K2NaSbO4 (P2/c) by r2SCAN meta-GGA => calculated band gap 2.9 eV
CsGd3Cu2O6 (R-3m) by r2SCAN+U+rVV10 => bulk modulus B 105 GPa
K3HgInS4(011) (P2_12_12_1) by r2SCAN meta-GGA => surface formation energy 0.3 J/m2
Mo3Co2Au3 (P2/m) by r2SCAN meta-GGA => heat of formation 0.2 eV atom⁻¹
PrRh4B4 (P42/nmc) by r2SCAN meta-GGA (remark: 4f moments left out) => magnetization M 0.0 Bohr magnetons per atom
Ir2Pt (P-3m1) by r2SCAN meta-GGA => magnetization M 0.0 Bohr magnetons per atom
rock-salt HfC (Fm-3m) by DFT (PBEsol) => ρ_calc 12.94 g/cm³, decomposition energy ΔEd (compound minus competing phases) -69 meV atom⁻¹, DOS at the Fermi level 0.14 per eV per atom; vs experiment: density = 12.3 g/cm³ (cubic, 293 K)
SrCaScTaO6 (Pc) by HSE06 hybrid DFT => calculated band gap 5.3 eV
KCuZnTe2 (I-4m2) by r2SCAN meta-GGA => magnetization M 0.0 Bohr magnetons per atom
GdSn2NbV8O28 (P-1) by r2SCAN meta-GGA => bulk modulus B 18 GPa
Ba3Pt2TiO9 (P6_3/mmc) by r2SCAN meta-GGA => ρ_calc 8.10 g/cm³, decomposition energy ΔEd (compound minus competing phases) -4 meV atom⁻¹, cohesive energy (E_coh) 5.48 eV atom⁻¹
Au2Hf3Zr4N6 (R-3m) by r2SCAN meta-GGA => heat of formation -1.6 eV atom⁻¹